{"compound": "TaRhSi", "space_group": "Pnma", "method": "time-dependent LDA", "main peak of electron energy loss by TDDFT [eV]": 23.0}
{"compound": "Al3TcB8", "space_group": "Fmmm", "method": "time-dependent r2SCAN", "main peak of electron energy loss by TDDFT [eV]": 23.2}
{"compound": "Ru4WB7", "space_group": "P-6m2", "method": "time-dependent LDA", "main peak of electron energy loss by TDDFT [eV]": 27.4}
{"compound": "RbPCl6", "space_group": "R-3m", "method": "time-dependent LDA", "main peak of electron energy loss by TDDFT [eV]": 23.3}
{"compound": "double perovskite CeNaCs2Cl6", "method": "time-dependent LDA", "main peak of electron energy loss by TDDFT [eV]": 22.3}
{"compound": "rhombohedral CsGeCl3", "space_group": "R3m", "method": "time-dependent LDA", "main peak of electron energy loss by TDDFT [eV]": 21.2}
{"compound": "MoOsB2C", "space_group": "P63mc", "method": "time-dependent LDA", "main peak of electron energy loss by TDDFT [eV]": 27.9}
{"compound": "VLi2Cl6", "space_group": "P-31m", "method": "time-dependent LDA", "main peak of electron energy loss by TDDFT [eV]": 22.8}
{"compound": "Re4OsAl4", "space_group": "I4/mmm", "method": "time-dependent r2SCAN", "main peak of electron energy loss by TDDFT [eV]": 24.8}
{"compound": "RaPH", "space_group": "P4/nmm", "method": "time-dependent LDA", "main peak of electron energy loss by TDDFT [eV]": 21.6}
{"compound": "Mo3HfN4", "space_group": "P-3m1", "method": "time-dependent LDA", "main peak of electron energy loss by TDDFT [eV]": 26.9}
{"compound": "W4V", "space_group": "I4/m", "method": "time-dependent LDA", "main peak of electron energy loss by TDDFT [eV]": 25.2}